Calculated properties

| compound | symmetry | system | functional | remark | result |
|---|---|---|---|---|---|
| SiHCl3* dissociation to SiHCl2* + Cl* on the (111) face of Si-terminated CoSi2 carrying 6.3 CH2CHCH2 per nm² | - | lateral cell area: 1.12 nm² | harmonic transition-state theory on RPBE//rev-vdW-DF2 | the surface itself rearranges; the search may have missed a lower arrangement of the layer; the barrier may be too low, as DFT didn't follow the whole path | log10 of the reaction probability per collision from the gas (300 °C, if the layer doesn't block it) -45.0 |
| amorphous ZrF4 | - | reaction Zr* + 4 F* + SiH4(g) → Zr vacancy + ZrHF3(g) + SiH3F(g) at a top Zr atom (originally bonded to 6 F), 1.39 nm² cell | r2SCAN+rVV10 | this method missed its lab check on which materials etch; one site of one small amorphous model | overall reaction energy per atom removed 4.07 eV |
| 2H-WSe2 | P63/mmc | N on Se's site, 2H polytype, at the measured lattice, charge -1, C3v symmetry, local vibrational mode: the 3rd highest of 3, mostly of atoms other than the defect's N, in a phonon gap | RPBE | its lab check passed, but had no case like this | harmonic wavenumber 164 cm-1 |
| scission of the Si-N bond of Si(NH2)2(OH)-NHSiH3 (a Si3N4 model cluster) by HF2⁻ in aqueous solution | - | no further explicit solvent waters, etchant at 1 M, associative pathway | r2SCAN-D4/SMD//B3LYP-D4 | this method missed its lab check; in ωB97M-V/SMD it lies below a neighboring minimum, so is no barrier from that side; with so few waters the separated reactants lie too high, so the etchant seems too reactive | Gibbs energy of the third transition state relative to the separated reactants (Si-N breaks, 25 °C) 11.4 kJ/mol |
| Hf0.25Zr0.75O2 (polar orthorhombic Pca2₁) doped with Al on 6.25% of the cation sublattice and charge-balanced by vacancies on 1.56% of O sites | - | fully relaxed (zero stress), one Zr23Hf7Al2O63 SQS realization, single ferroelectric domain, Voigt axes 1 ∥ long lattice vector and 3 ∥ P counted from fluorite | HSE06 hybrid DFT | not checked against measurements | elastic constant C11 296 GPa; elastic constant C22 395 GPa; elastic constant C33 402 GPa; elastic constant C23 133 GPa; elastic constant C13 86 GPa; elastic constant C12 117 GPa |
| 4H-SiC | P63mc | O on C's site, 4H polytype, charge +1, Cs symmetry | RPBE at r2SCAN's lattice | - | mean distance from O to 3 Si neighbours (for the defect's O) 1.893 Å |
| amorphous Ga-Zn oxide (Ga:Zn = 1:2) | - | 48 Zn atoms, defect-free, quenched sample 3 | r2SCAN meta-GGA | not checked against measurements; a learned potential made the glass | standard deviation over atoms of the initial-state Zn 1s shift 0.35 eV; lowest initial-state Zn 1s binding-energy shift (relative to their mean) -0.83 eV; highest initial-state Zn 1s binding-energy shift (relative to their mean) 0.72 eV |
| N on O's site with added F near the interface of amorphous SiO2 on amorphous InGaZnO4 | - | 6.5 Å into the amorphous InGaZnO4 from interface 1 | HSE06 hybrid DFT | one site in one model; a metastable level; the glass itself may hold the carrier; includes a wider rearrangement of the stack; an unsure charge correction; this method missed its lab check | transition level above valence band of amorphous InGaZnO4 (+6/+5) 1.73 eV |
| ZrO2 (polar orthorhombic Pca2₁) doped with La on 6.25% of the cation sublattice and charge-balanced by vacancies on 1.56% of O sites | - | (111) film, biaxial strain ε = -3%, one quasi-random cation arrangement in a Zr30La2O63 cell | HSE06 on r2SCAN+rVV10 geometries | not checked against measurements | calculated band gap (counting any defect levels) 5.08 eV |
| hydroxylated bixbyite In2O3(111) surface with 3.4 bridging OH groups per nm² | - | surface O atom (bonded to 2 H and In; donating an H bond to O; 0.5 Å above the adsorbate-free surface's top heavy atom) beside reacted acetylacetone (enol) (split into C5H7O2 (on In) and H (on O)), surface concentration Γ = 0.56 nm⁻² | r2SCAN on r2SCAN+rVV10 geometries | other products may be lower | Bader charge of O (ground state) -1.30 e; Bader charge of O (with the core hole, counting its charge) -0.90 e |
| Ge(100)-(2×1) with H-Ge-Ge-H surface dimers | - | reaction Ge-H* + ZnEt2 → Ge-Et* + ZnHEt (ligand's swap with surface hydrogen), lateral cell area of 1.28 nm² | transition-state theory on rev-vdW-DF2//r2SCAN+rVV10 | not checked against measurements | log10 of the rate constant of crossing the barrier in s⁻¹ (from the adsorbed state, 100 °C) -5.2; log10 of the rate constant of crossing the barrier in s⁻¹ (from the adsorbed state, 200 °C) -1.6; log10 of the rate constant of crossing the barrier in s⁻¹ (from the adsorbed state, 300 °C) 0.8; log10 of the rate constant of crossing the barrier in s⁻¹ (from the adsorbed state, 400 °C) 2.5 |
| Si0.5Ge0.5(100)-(2×1) slab whose dimer atoms each carry one Cl | - | Si atom (in SiH3; bonded to 3 H, and to Ge of the surface) of reacted Si2H6 (split into ClH3Si (with Cl from the slab, with no bond to the surface) and SiH3 (on Ge)), surface concentration Γ = 0.82 nm⁻² | HSE06 ΔSCF on r2SCAN+rVV10 geometries | not checked against measurements; one random arrangement of the alloy; other products may be lower | core-level Si 2p3/2 binding-energy shift (relative to Si bonded to 3 H and Si in gaseous Si2H6) -1.02 eV |
| bare C54-TiSi2(001) | - | O atom (in C6MoO5; bonded to C, and to Ti of the surface) of reacted Mo(CO)6 (split into C6MoO5 (on Si and Ti) and O (on Si and Ti)), coverage 0.64 per nm² | r2SCAN ΔSCF on r2SCAN+rVV10 geometries | not checked against measurements; the thin slab distorts; the surface is metastable, as it has a lower form; other products may be lower | core-level O 1s binding-energy shift (relative to O bonded to C in gaseous hexacarbonylmolybdenum, after adding the adsorbate-free surface's work function) -2.86 eV; initial-state part of the O 1s shift (relative to O bonded to C in gaseous hexacarbonylmolybdenum, after adding the adsorbate-free surface's work function) -0.67 eV; final-state (screening) part of the O 1s shift (relative to O bonded to C in gaseous hexacarbonylmolybdenum, after adding the adsorbate-free surface's work function) -2.19 eV |
| low-density a-InGaZnO4 (ρ = 5.24 g/cm³) | - | O atom (neighbours Ga at 1.84 Å (which has 4 O), Zn at 2.05 Å (5 O), In at 2.07 Å (3 O); 3.35 Å from the defect) at an O vacancy with one H 2.5 Å away (charge 0; as H on metal; the missing O was bonded to 1 In, 1 Ga and 1 Zn; the metals nearest to the vacant site are In at 2.0 Å, Zn at 2.2 Å, In at 2.6 Å, Ga at 3.1 Å and Zn at 3.1 Å) | HSE06 on r2SCAN geometries | a learned potential made the glass; this form is never the stable one in HSE06 | net s spin on the atom (in its PAW sphere) 0.004 electrons; net p spin on the atom (in its PAW sphere) 0.043 electrons |
| clean (110) surface of InP | - | neutral Be atom on In's site, lateral cell area of 1.47 nm² | RPBE//r2SCAN+rVV10 | r2SCAN+rVV10 missed its lab check; may include the trapping of the dopant's carrier | segregation energy from the sixth atomic layer to the top atomic layer (negative if favourable) 0.07 eV; segregation energy from the sixth atomic layer to the second atomic layer (negative if favourable) 0.06 eV; segregation energy from the sixth atomic layer to the third atomic layer (negative if favourable) -0.02 eV; segregation energy from the sixth atomic layer to the fourth atomic layer (negative if favourable) -0.01 eV |
| monoclinic ZrO2 | - | complex formed by La substituting for Zr and Ti substituting for Zr, lowest-energy structure taken separately for each charge | DD-r2SCAN | not checked against measurements | transition level above valence band (-1/-2) 4.45 eV; pressure coefficient of the transition level's height above the valence band (-1/-2) 14 meV/GPa; pressure coefficient of the transition level's depth below the conduction band (-1/-2) -12 meV/GPa |
| O-precovered Mo(321) (10.8 × 10¹⁴ O cm⁻²): H2* → 2 H* | - | lateral cell area: 1.11 nm² | harmonic transition-state theory on rev-vdW-DF2 | this method missed its lab check on clean surfaces' barriers | log10 of the forward rate constant in s⁻¹ (200 °C) 11.4; log10 of the forward rate constant in s⁻¹ (300 °C) 11.6; log10 of the forward rate constant in s⁻¹ (400 °C) 11.8; log10 of the reaction probability per collision from the gas (300 °C, if the layer doesn't block it) -0.1 |
| gas-phase dissociative ionization e⁻ + Nb(NMe2)3 → Nb(NMe2)2 + NMe2⁺ (rearranged) + 2 e⁻ | - | - | B2GP-PLYP-D3(BJ)//ωB97X-D3(BJ) | not checked against measurements | thermochemical threshold energy at 0 K 9.21 eV |
| wurtzite AlN | P63mc | Y on Al's site next to interstitial H, charge -1, Cs symmetry, local vibrational mode: the 3rd highest of 3 | RPBE at r2SCAN's lattice | - | harmonic wavenumber 1262 cm-1 |
| clean β-Ga2O3(010) surface | - | etch step CH2F2(g) → CH2F (on 1 O) + F (on 2 Ga), with the surface's O-Ga formed (CH2F2 breaking its C-F bond), 1.37 nm² slab model | HSE06-D3(BJ)//r2SCAN+rVV10 | not checked against measurements; the surface is metastable, as it has a lower form | activation barrier (from the adsorbed state) 1.32 eV; transition-state energy (relative to the separated reactants) 0.66 eV; reverse barrier 2.95 eV |
| Ni | Fm-3m, no. 225 | freestanding 1.2 nm (111) film, thickness of 6 atomic planes | DFT (PBEsol) | - | relaxed interlayer spacing (layers 1 and 2 from the top) 1.971 Å; relaxed interlayer spacing (layers 2 and 3 from the top) 1.999 Å; relaxed interlayer spacing (layers 3 and 4 from the top) 2.000 Å |
| amorphous Al2O3 with 7.2 F per nm² | - | ligand transfer F* + Zn(C2H5)2 → C2H5* + ZnF(C2H5), which hands C2H5 to a top Al atom (originally bonded to 2 O and 2 F), 1.11 nm² cell | RPBE//r2SCAN+rVV10 | not checked against measurements; one patch of a glass that a learned potential made; the surface is metastable, as it has a lower form | energy of the most strongly bound state found (relative to the separated reactants) -0.11 eV; reaction energy (from the most strongly bound state found to the separated products) 0.81 eV |
| NbB2 | P6/mmm | H migration by the interstitial mechanism | PBEsol on rescaled r2SCAN geometries | not checked against measurements; the real crystal is probably full of vacancies, unlike this ideal one | migration barrier for diffusion in three dimensions (without zero-point energy) 1.24 eV; migration barrier for diffusion in three dimensions (with zero-point energy from r2SCAN) 1.22 eV |
| pre-reaction complex of the gas-phase protolysis ScCl3 + CH3SH → Sc(CH3S)Cl2 + HCl | - | spin multiplicity 1 | ωB97X-D3(BJ) | - | entropy at 298 K and 1 bar relative to the separated reactants -144.7 J/(mol K); total Hirshfeld charge on the first reactant's atoms -0.34 e |